{"formula": "rhombohedral Ni3S8", "sg": "#148", "xc": "r²SCAN", "closest S–S contact distance [Å]": 2.03, "nearest-neighbour Ni–S distance [Å]": 2.36}